Simulation summary

[MACE-MPA-0 (machine-learned potential)] Ag4Cu4BiSb3 (P-43m): bulk modulus B = 68 GPa